Simulation summary

Calculations on a F-on-N substitution (F<sub>N</sub>) in Si<sub>2</sub>ON<sub>2</sub> [Cmc2<sub>1</sub>] with hybrid DFT (HSE06) yield an off-center distance of the F dopant, charge state 0 of 1.26 Å.